DFT results

## tetragonal ZrO₂ (P42/nmc), epitaxially strained to the (011) plane of the polar phase at -1% biaxial strain, in its own lowest-energy orientation
LDA results
remark: not checked against measurements
shortest lattice parameter of the pseudocubic cell: 5.015 Å
intermediate pseudocubic lattice parameter: 5.015 Å
longest pseudocubic lattice constant: 5.161 Å